Computed values

hexagonal Hf₃Al₃C₅(0001)/fcc Pt(111)
functional: r2SCAN+rVV10
separation work: 4.98 J/m2
minimum atom–atom distance between film and substrate: 2.37 Å
contact potential difference: -1.87 eV

tetragonal Sn(100)/Td-WTe₂(001)
functional: r2SCAN+rVV10
separation work: 0.431 J/m2
minimum atom–atom distance between film and substrate: 3.47 Å
contact potential difference: -0.590 eV

tetragonal Sn(110)/CsCl-type TmTl(110), fit 2
functional: r2SCAN+rVV10
separation work: 1.69 J/m2
minimum atom–atom distance between film and substrate: 3.07 Å
contact potential difference: 0.647 eV

Fm-3m PtIn2(111) on I4/mmm Ba2ZnN2(101), fit 2
functional: r2SCAN+rVV10
remark: this method failed a lab check: work of separation
separation work: 1.09 J/m2

tetragonal MgF₂(101)/tetragonal Li₂CN₂(101)
functional: r2SCAN+rVV10
separation work: 0.765 J/m2
minimum atom–atom distance between film and substrate: 1.82 Å
dipole-induced potential shift at the interface: 0.705 eV

cubic SrN₂O₆(100)/cubic ZnS(100)
functional: r2SCAN+rVV10
separation work: 0.362 J/m2
minimum atom–atom distance between film and substrate: 2.20 Å
dipole-induced potential shift at the interface: 0.217 eV

cubic SrO(100)/tetragonal ZrO₂(100), fit 4
functional: r2SCAN+rVV10
separation work: 1.03 J/m2
minimum atom–atom distance between film and substrate: 2.08 Å
dipole-induced potential shift at the interface: -1.49 eV

cubic CuI(110)/tetragonal CuGaSe₂(101)
functional: r2SCAN+rVV10
separation work: 0.424 J/m2
minimum atom–atom distance between film and substrate: 2.41 Å
dipole-induced potential shift at the interface: 0.239 eV

orthorhombic Cu₃Ge(100)/hexagonal Ru(0001)
functional: r2SCAN+rVV10
separation work: 4.39 J/m2
minimum atom–atom distance between film and substrate: 2.59 Å
contact potential difference: -0.249 eV

cubic ZnSe(110)/cubic SrZrO₃(110)
functional: r2SCAN+rVV10
separation work: 1.20 J/m2
minimum atom–atom distance between film and substrate: 1.95 Å
dipole-induced potential shift at the interface: 1.45 eV

monoclinic HfSe₃(101)/cubic AlAs(100)
functional: r2SCAN+rVV10
separation work: 0.948 J/m2
minimum atom–atom distance between film and substrate: 2.43 Å
dipole-induced potential shift at the interface: -0.700 eV

cubic Ir(111)/tetragonal MnIr(101)
functional: r2SCAN+rVV10
separation work: 5.44 J/m2
minimum atom–atom distance between film and substrate: 2.68 Å
contact potential difference: 0.660 eV

Fm-3m Ag(111) on I-4 Ti3Ge(110)
functional: r2SCAN+rVV10
separation work: 2.30 J/m2
minimum atom–atom distance between film and substrate: 2.72 Å
contact potential difference: 0.708 eV

tetragonal ZrSiS(001)/tetragonal ZrSiSe(001)
functional: r2SCAN+rVV10
separation work: 1.00 J/m2
minimum atom–atom distance between film and substrate: 2.92 Å
contact potential difference: -0.0937 eV

Im-3m K(111) on P63/mmc AuSn(0001)
functional: r2SCAN+rVV10
separation work: 1.02 J/m2
minimum atom–atom distance between film and substrate: 3.13 Å
contact potential difference: -2.34 eV

L12 NbRh₃(100)/cubic TiC(100)
functional: r2SCAN+rVV10
separation work: 3.81 J/m2
minimum atom–atom distance between film and substrate: 2.06 Å
contact potential difference: 0.282 eV

cubic La₂Hf₂O₇(110)/tetragonal BaSe₃(001), fit 2
functional: r2SCAN+rVV10
separation work: 0.294 J/m2
minimum atom–atom distance between film and substrate: 2.01 Å
dipole-induced potential shift at the interface: -0.667 eV

I-42d MgGeAs2(100) on C2/c Ba2ZnO3(001)
functional: r2SCAN+rVV10
separation work: 1.43 J/m2
minimum atom–atom distance between film and substrate: 1.84 Å
dipole-induced potential shift at the interface: 2.12 eV

tetragonal Sn(101)/CrB-type TaB(001)
functional: r2SCAN+rVV10
separation work: 2.62 J/m2
minimum atom–atom distance between film and substrate: 2.28 Å
contact potential difference: 0.762 eV

Fm-3m Al(100) on Fm-3m RbI(100)
functional: r2SCAN+rVV10
remark: this method failed a lab check: work of separation
separation work: 0.243 J/m2

α-BiNbO₄(010)/chalcopyrite AgGaTe₂(101)
functional: r2SCAN+rVV10
separation work: 0.367 J/m2
minimum atom–atom distance between film and substrate: 2.27 Å
dipole-induced potential shift at the interface: -1.15 eV

rhombohedral Y₂C(0001)/cubic PbSe(111), fit 4
functional: r2SCAN+rVV10
remark: this method failed a lab check: work of separation
separation work: 2.54 J/m2

rhombohedral Th₃N₄(0001)/cubic CdTe(110)
functional: r2SCAN+rVV10
separation work: 0.464 J/m2
minimum atom–atom distance between film and substrate: 2.25 Å
dipole-induced potential shift at the interface: 0.0947 eV

bcc Na(100)/orthorhombic RuB₂(110)
functional: r2SCAN+rVV10
separation work: 1.82 J/m2
minimum atom–atom distance between film and substrate: 2.73 Å
contact potential difference: -2.76 eV